PBEsol gives iodine on the tellurium site (ITe) (3-fold site) in FeRuTe4 in P2/m, #10 (1 in 16) a substitution energy of 0.77 eV. HSE06 predicts that vanadium on the chromium site in CrCoMgS4 in Imma, #74 (1 in 4) (remark: doubtful: it includes the strain energy of another functional's geometry) has a substitution energy of -0.73 eV. HSE06 predicts that Ir substituting for Pt (next to 6 Pt and 6 Rh) in Rh5Pt7 in C2/m (1 in 21) has a substitution energy of 0.03 eV. PBEsol gives copper on the nickel site (CuNi) in Heusler SnNiRh2 (1 in 8) a substitution energy of -0.40 eV. r2SCAN+SOC predicts that lead on the zirconium site (PbZr) (site 1 of 3) in Zr5HfN6 in P-6m2, #187 (1 in 20) has a substitution energy of 7.31 eV. r2SCAN+D3(BJ) predicts that lithium on the ruthenium site (LiRu) in L12 Ru3Nb (1 in 24) has a substitution energy of 0.86 eV. BEEF-vdW predicts that Al substituting for Ga (site 1 of 3) in In3Ga3As2Sb4 in Pmm2 (1 in 6) (remark: doubtful: it includes the strain energy of another functional's geometry) has a substitution energy of 0.04 eV. PBEsol gives Bi substituting for Zr (site 1 of 2) in Zr4SnS8 in R-3m (1 in 8) a substitution energy of 3.89 eV. WC predicts that arsenic on the tellurium site (AsTe) (site 6 of 6) in ZnCd2Te3 in P1, #1 (1 in 12) (remark: doubtful: it includes the strain energy of another functional's geometry) has a substitution energy of 1.13 eV. MACE-MPA-0 (machine-learned potential) predicts that In substituting for Al in Y2Cu4AlGe3 in P-4m2 (1 in 4) has a substitution energy of 0.67 eV. r2SCAN predicts that tantalum on the niobium site (TaNb) in Ru3NbSi2 in P4/mmm, #123 (1 in 4) has a substitution energy of -0.13 eV. HSE06 gives zinc on the aluminum site (ZnAl) in AlPdSrBa in R3m, #160 (1 in 7) a substitution energy of 0.04 eV.